Computed values

r²SCAN run on Ba8Pd2PtAu in P2/m finished: minimum Ba–Pt interatomic distance = 3.15 Å, minimum Ba–Pd interatomic distance = 3.18 Å, minimum Ba–Au interatomic distance = 3.27 Å
r²SCAN run on Ru5InSi4 in P4/mmm finished: minimum Ru–Si interatomic distance = 2.44 Å, minimum Ru–In interatomic distance = 2.86 Å
r2SCAN+U run on LiFeSe4O10 in Pnc2 finished: minimum Se–O interatomic distance = 1.65 Å, minimum Fe–O interatomic distance = 2.01 Å, minimum Li–O interatomic distance = 2.10 Å
r²SCAN run on SrYb(OH)2Cl2 in P3m1 finished: minimum O–H interatomic distance = 0.97 Å, minimum Yb–O interatomic distance = 2.39 Å, minimum Sr–O interatomic distance = 2.43 Å, minimum H–Cl interatomic distance = 2.71 Å
r²SCAN run on Zr2TiAg in P4/mmm finished: minimum Zr–Ti interatomic distance = 3.00 Å, minimum Zr–Ag interatomic distance = 3.05 Å
r²SCAN run on Ta11W in Cmmm finished: minimum Ta–W interatomic distance = 2.81 Å, shortest Ta–Ta bond length = 2.83 Å
r²SCAN run on ScMg3Pt4 in Pmma finished: minimum Mg–Pt interatomic distance = 2.74 Å, minimum Sc–Pt interatomic distance = 2.77 Å
r²SCAN run on ScPd5Se in P4/mmm finished: minimum Pd–Se interatomic distance = 2.57 Å, shortest Pd–Pd bond length = 2.80 Å, minimum Sc–Pd interatomic distance = 2.80 Å
r²SCAN run on ScNiAuZn in F-43m finished: minimum Ni–Zn interatomic distance = 2.72 Å, minimum Sc–Au interatomic distance = 2.72 Å, minimum Sc–Ni interatomic distance = 2.72 Å
r²SCAN run on Fr3KCd2F9 in P-3m1 finished: minimum Cd–F interatomic distance = 2.15 Å, minimum K–F interatomic distance = 2.55 Å, minimum Fr–F interatomic distance = 3.19 Å
r2SCAN+rVV10 run on YSc2Te4 in C2/m finished: minimum Sc–Te interatomic distance = 2.90 Å, minimum Y–Te interatomic distance = 3.04 Å
r²SCAN run on Ta2Ru3Pd3 in Pmmm finished: minimum Ta–Ru interatomic distance = 2.69 Å, shortest Pd–Pd bond length = 2.72 Å, minimum Ru–Pd interatomic distance = 2.72 Å